Simulation summary

At the r2SCAN level, a Zn atom (bonded to 4 O; 2.33 Å from the defect) at interstitial H (charge -1; as a hydroxyl; nearest metals Zn at 2.3 Å, Zn at 2.5 Å, In at 2.6 Å, In at 2.6 Å and In at 2.9 Å) in non-crystalline In–Ga–Zn oxide with [In]:[Ga]:[Zn] = 3:1:2 (remark: such values missed their lab check; a learned potential made the glass; it may ionize in a larger cell; metals trap two of the electrons, and in HSE06 such forms are almost never as stable as charge +1) shows a ⁶⁷Zn C_Q of 17.0 MHz and an asymmetry parameter η of the electric field gradient tensor of 0.76.
According to r2SCAN, interstitial C paired with Ti substituting for Mo in Mo (space group Im-3m) (separated by 2.19 Å, 4 host atoms adjacent to both, 5 Mo around C, 108-site supercell) (remark: not checked against measurements; the interaction reaches far, so further shells and periodic images may matter) has a pair binding energy (positive when binding is favorable) of 0.240 eV.
At the one-shot HSE06 on r2SCAN+rVV10 orbitals and geometries level, a free-standing (100) film of 8 cation layers cut from anatase (I41/amd) TiO2 (2×1 cell, with 4 × (O replaced by 2 F) on each face per 72 Å² cell) (remark: not checked against measurements; the k-mesh can miss a band edge) shows an ionization energy averaged over both surfaces of 10.40 eV.
At the r2SCAN ΔSCF on r2SCAN+rVV10 geometries level, a surface Si atom (bonded to 3 Co and 3 Si, and to F of the adsorbate; level with the adsorbate-free surface's top heavy atom) beside reacted SF6 (split into F3S (on Co) and 3 × F (on Si)) on adsorbate-free CoSi2(111) cut to expose an intact Si-Co-Si sandwich layer (adsorbate coverage of 0.91 per nm²) (remark: its lab check passed, but had no case like this; other products may be lower) shows a Si 2p3/2 binding energy (referenced to the Fermi level, calibrated to one measured line) of 100.20 eV, a Si 2p3/2 chemical shift referenced to the substrate's own Si 2p3/2 line of 0.81 eV, a Si 2p3/2 initial-state shift vs. the substrate line of 0.56 eV and a final-state (screening) contribution to the Si 2p3/2 binding energy shift from the substrate line of 0.25 eV.
According to HSE06 (partly with r2SCAN force constants) + T-matrix and Boltzmann transport, interstitial Ni in zinc-blende BP (space group F-43m) (neutral, 1e20 defects/cm³) (remark: the same calculation in r2SCAN missed its lab check) has a lattice thermal conductivity at 300 K with defect scattering from force-constant changes only (defect mass neglected) of 266 W/m·K.
At the r2SCAN level, an O atom (bonded to 1 In and 2 Ga; 3.79 Å from the defect) at interstitial H (charge +1; as a hydroxyl; nearest metals Ga at 2.4 Å, Ga at 2.6 Å, Zn at 2.6 Å, Zn at 2.9 Å and Ga at 3.0 Å) in low-density non-crystalline InGaZnO4 (mass density 5.53 g/cm³) (remark: not checked against measurements; a learned potential made the glass; without the cell's charged background, about 0.2 eV higher per unit of positive charge; with the core hole its sign may differ) shows an O 1s BE shift (initial state only) vs. mean O BE of the defect-free film of 0.40 eV and an initial-state ΔBE(O 1s) vs. the same atom without the defect of 0.14 eV.
At the HSE06-D3(BJ)//r2SCAN+rVV10 with a CCSD(T) cluster correction level, the reaction Cl* + H* → HCl(g) (recombinative desorption) at the two atoms of one dimer (Si-Cl and Si-H) on otherwise H-terminated Si(001)-2×1 with +3.0% in-plane strain (in-plane supercell area 2.51 nm²) (remark: r2SCAN+rVV10 missed its lab check on barriers; no saddle was found) shows an activation energy barrier (E_a) of 2.89 eV.
According to ωB97M-V//ωB97X-D3(BJ), anion dissociation (Nb(O)H3⁻ → NbH3⁻ + O, gas phase) (remark: not checked against measurements; unsure, as CCSD(T) disagrees) has a dissociation energy (T = 0 K) of 8.07 eV.
According to optB88-vdW//rev-vdW-DF2, HI on Rh(111) (remark: the same calculation in rev-vdW-DF2 missed its lab check; some starts fell apart, so it may be short-lived) has a binding energy to the surface (negative if bound) of -0.77 eV.
According to PBE0-D3(BJ)/SMD//B3LYP-D4, Cl⁻-induced W–O bond scission in the WO3 model cluster WO2(OH)-OWO2OH in water (3 additional explicit waters, etchant concentration 1 mol L⁻¹, via initial coordination of the entering ligand to the metal, not the lowest route located) (remark: this method missed its lab check; the metal has fewer neighbors than in many solids, so may react far more easily than its film; the metal may hold too few waters; ωB97M-V's barriers on metals are below measured ones; forms with a further bridge, which can be much lower, were left out) has an overall free-energy barrier ΔG‡ (25 °C, largest climb from the reactants or any earlier minimum) of 47.4 kJ/mol.
According to HSE06 + one-dimensional multiphonon theory, a vacancy of C in 4H-SiC (space group P63mc) (on the quasi-cubic site of C, net spin 0 μB at charge +2 and 1 μB at charge +1) (remark: the carrier changes its orbital on the way; from an extrapolated curve; other routes probably dominate; such values missed their lab check badly, and real capture can be far faster) has an electron trapping cross-section at 300 K, direct multiphonon mechanism, trap charge +2 before capture of 3.4e-18 cm², an electron trapping cross-section at 150 K, direct multiphonon mechanism, trap charge +2 before capture of 2.5e-18 cm², an electron trapping cross-section at 450 K, direct multiphonon mechanism, trap charge +2 before capture of 6.6e-18 cm², an electron capture coefficient C_n at 300 K by direct multiphonon capture, initial charge state +2 of 6.7e-11 cm³/s and an E_σ for electron capture near 300 K, initial charge state q = +2 of 0.03 eV.
At the PBEsol on HSE06 geometries level, the model's 4 O atoms bonded to two Al and one Si in the amorphous Al2O3 in a stack of Al2O3 film on the Si(001) substrate (remark: atoms' shifts narrowly missed their lab check; one small model of the interface) shows a mean initial-state ΔBE(O 1s) relative to the a-Al2O3 interior average of 0.76 eV, a lowest value of the initial-state O 1s core-level shift (CLS) with the mean line inside the a-Al2O3 layer taken as zero of 0.36 eV and a maximum initial-state O 1s XPS chemical shift, measured from the mean peak position inside the amorphous Al2O3 of 1.23 eV.